DFT results

Crystal	Symmetry	System	Theory	Remark	Result
hafnon (hafnium orthosilicate)	-	defect pair of a F-for-O substitution and an O vacancy, charge -1, Cs symmetry, atom: the defect's F, with 2 Hf, 1 O and 1 Si as neighbours	r2SCAN meta-GGA	-	ω_E (stiffest axis, all other atoms clamped) 452 cm^-1; Einstein-oscillator wavenumber ν̃_E for one atom vibrating along its second-stiffest axis in an otherwise rigid lattice 348 cm^-1; Einstein wavenumber along the softest principal axis (all other atoms fixed) 184 cm^-1
rutile TiO2	P42/mnm	Hg on Ti's site, charge -2	r2SCAN meta-GGA	such values missed their lab check	initial-state O 1s core-level binding-energy shift relative to the perfect crystal, averaged over 2 atoms 2.1 Å from the defect center 0.16 eV; initial-state O 1s core-level binding-energy shift relative to the perfect crystal, averaged over 4 atoms 2.3 Å from the defect center -0.14 eV; ΔE_B(O 1s) w.r.t. perfect bulk (initial-state approx., 1 atom, 3.4 Å from defect center) 0.08 eV; initial-state O 1s core-level binding-energy shift relative to the perfect crystal, averaged over 3 atoms 3.5 Å from the defect center 0.08 eV
the reaction Ir(EtCp)(cod)* → Ir(cyclo[CCH2CH2CHCHCH2CH2CH])(EtCp)* + H* on Ir(211)	-	cod: 1,5-cyclooctadiene	harmonic transition-state theory on RPBE//rev-vdW-DF2	an adsorbate's ring lies on the surface, and has nearly left its metal	log10 of the rate constant of the forward reaction in s⁻¹ at 200 °C 13.0; log10 of the rate constant of the forward reaction in s⁻¹ at 300 °C 13.1; log10 of the rate constant of the forward reaction in s⁻¹ at 400 °C 13.1; log10(k_rev/s⁻¹) at 300 °C, per site at unit coverages -4.9
θ-Al2O3	C2/m	Hf on Al's site next to Si on Al's site, charge +1, spin 1/2, on the Al site with 4 O at a mean 1.77 Å and the Al site with 6 O at a mean 1.93 Å, about Cs symmetry, nucleus: O with 1 Si at 1.63 Å and 2 Al at 1.97 Å, 3.4 Å from the atom with the most spin	HSE06 hybrid DFT	this charge is never the stable one	oxygen-17 hyperfine interaction tensor eigenvalue closest to zero -25.0 MHz; intermediate-magnitude principal value of the ¹⁷O hyperfine tensor -25.1 MHz; principal component of A(¹⁷O) with the largest absolute value -31.5 MHz; core-polarization contribution to the ¹⁷O isotropic hyperfine coupling constant 1.08 MHz